Simulation summary

With transition-state theory with Eckart tunneling on r²SCAN-D4//ωB97X-D3(BJ), we obtain for the gas-phase silylation SiH2Cl2 + SiH2Cl2 → SiH2ClSiHCl2 + HCl (remark: not checked against measurements) a log10 rate constant (cm3 molecule-1 s-1, 100 °C, high-P limit) of -44.9, a log10 rate constant (cm3 molecule-1 s-1, 200 °C, high-P limit) of -38.4, a log10 rate constant (cm3 molecule-1 s-1, 300 °C, high-P limit) of -34.2 and a log10 rate constant (cm3 molecule-1 s-1, 400 °C, high-P limit) of -31.1.
Calculations on C2H4(ads) → CH2CH(ads) + H(ads) on TiN(100) with mixed N/Ti termination with rev-vdW-DF2 (remark: this method missed its lab check) yield a reaction barrier measured from the adsorbed reactant of 1.40 eV and an apparent activation barrier, referenced to the gas-phase reactant of 0.96 eV.
Calculations on the reaction W(OH)* → W* + OH* on Si-terminated tetragonal WSi2(112) with harmonic transition-state theory on r²SCAN+rVV10//rev-vdW-DF2 (remark: the same calculation in rev-vdW-DF2 missed its lab check on barriers) yield a log10 of the rate constant of the forward reaction in s⁻¹ at 200 °C of -9.0, a log10 of the rate constant of the forward reaction in s⁻¹ at 300 °C of -5.3, a log10 of the rate constant of the forward reaction in s⁻¹ at 400 °C of -2.6 and a log10 kb (s⁻¹ per site, unit coverages) at 300 °C of 0.9.
With RPBE, we obtain for a single Ru adatom on Ir(100) (remark: the same calculation in r2SCAN+rVV10 missed its lab check on metal adatoms) an adsorption energy referenced to the isolated gas-phase atom (negative if bound) of -5.332 eV.
With optB88-vdW//rev-vdW-DF2, we obtain for an adlayer of NH on Al/Ir-terminated IrAl(110) (1.02 nm² cell) (remark: not checked against measurements; the surface itself rearranges) an adlayer formation energy per adsorbate at 9.8/nm², with gaseous NH3 and H2 as reference states of -0.13 eV, an adlayer formation energy per adsorbate at 11.7/nm², with gaseous NH3 and H2 as reference states of 0.05 eV, an adlayer formation energy per adsorbate at 12.7/nm², with gaseous NH3 and H2 as reference states of 0.14 eV and an adlayer formation energy per adsorbate at 13.7/nm², with gaseous NH3 and H2 as reference states of 0.24 eV.
Calculations on 4H-SiC:Ge (P63mc, [Ge] = 1.3×10²¹ cm⁻³, 2.78% of Si sites) (neutral dopants periodically arranged on hexagonal sites (4 C neighbors, symmetry 3m), undoped lattice constants from r2SCAN, SOC omitted) with HSE06 on r²SCAN geometries (remark: not checked against measurements; another form is close in energy, and other methods may prefer it) yield a scattering potential of the dopant for conduction electrons (product of cell volume and r.m.s. matrix element, wave vector change 0.79 Å⁻¹, 0.40 eV from the band edge) of 6 eV Å³.
With r²SCAN+rVV10, we obtain for antipolar o-ZrO2 (Pbca) containing 12.5 cation% Ce in successively filled adjacent cation layers perpendicular to [010] of the polar phase (Zr28Ce4O64 supercell, cell shape and volume relaxed to zero stress) (remark: not checked against measurements) a relative energy with respect to the ferroelectric Pca2_1 phase of -6.4 meV per formula unit.
With HSE06, we obtain for an O vacancy in rhombohedral lanthanum aluminum oxide (space group R-3c) (lowest-energy structure taken separately for each charge) (remark: rough, as the host's stress is far from linear; it may have changed its form; not checked against measurements) a change in defect formation energy at -2% biaxial strain in the (001) plane for charge state 0 of -58 meV.
Calculations on an O atom (bonded to 2 In and 2 Zn; 3.31 Å from the defect) at an O vacancy (charge +2; the missing O was bonded to 2 In and 2 Zn; nearest metals Zn at 1.8 Å, In at 2.3 Å, Zn at 2.9 Å, In at 2.9 Å and Zn at 3.2 Å) in amorphous InGaZnO_x (In/Ga/Zn molar ratio 2/1/2) with r2SCAN (remark: such values missed their lab check; a learned potential made the glass) yield a ¹⁷O C_Q of -1.33 MHz and an electric-field-gradient (EFG) asymmetry η of 0.76.
With r2SCAN, we obtain for Cu on the Al site in B2 nickel monoaluminide (remark: not checked against measurements) an isotropic elastic dipole (positive for lattice expansion) of -2.1 eV.
With r²SCAN+rVV10, we obtain for one Li atom on suspended single-layer 1H-MoS2 with one O substituting for S on the upper side (adsorption from the upper side, 81 sheet atoms per supercell) (remark: the spin state depends on the k-mesh) a HOMO level, with the atom-side vacuum level as zero of -4.15 eV and a lowest unoccupied eigenvalue aligned to the electrostatic vacuum potential on the atom's side of -4.07 eV.
Calculations on the reaction O-H* + APTES → O-Si(OEt)2(C3H8N)* + EtOH (APTES = (3-aminopropyl)triethoxysilane) on a-Al2O3 (7.2 OH/nm²) (supercell area 1.11 nm², p_gas = 10 Pa) with transition-state theory on optB88-vdW//r²SCAN+rVV10 (remark: r2SCAN+rVV10 missed its lab check on sticking probabilities; crowded by its periodic images; one patch of a glass that a learned potential made; the slab has a lower form) yield a log10 of the site-normalised net rate (s⁻¹) at 150 °C, parallel reactions not considered of -2.2, a log10 of the site-normalised net rate (s⁻¹) at 250 °C, parallel reactions not considered of 0.5, a log10 of the site-normalised net rate (s⁻¹) at 350 °C, parallel reactions not considered of 2.3 and a log10 of the site-normalised net rate (s⁻¹) at 450 °C, parallel reactions not considered of 2.8.